Formula; Symmetry; Method; Result
Ca2 O6 Sm1 Ta1(101) slab; No. 4; r2SCAN; γ_surf 1.3 J m-2
Fe1 H6 Mg2; No. 225; r2SCAN; "G 67 GPa; Young's modulus E 159 GPa"
ordered IrGa₀.₇₅Al₀.₂₅; No. 123; r2SCAN; "G 77 GPa; Young's modulus E 210 GPa"
Ag3 Au3 Ge10 P12(001) slab; No. 5; r²SCAN+rVV10; work function Φ 4.9 eV
Li8 Na4 Sb1 Sn3; No. 221; r2SCAN; "reflectance difference between polarizations at 633 nm 0 points; avg. imaginary dielectric constant from band-to-band transitions (800–2500 nm) 10.6; spectrally averaged (700–1350 nm) volume-normalised absorption of a small nanosphere in water 29.1 μm² per μm³; spectrally averaged (400–700 nm) volume-normalised absorption of a small nanosphere in water 4.3 μm² per μm³"
Ga4SiAs4; P31m; r2SCAN; magnetic moment per atom 0.0 μB/atom
B2 Ir1 Ta2(111) slab; No. 127; r2SCAN; γ_surf 2.9 J m-2
α-Dy₂Si₂O₇(001) slab; -; r2SCAN; γ_surf 1.0 J m-2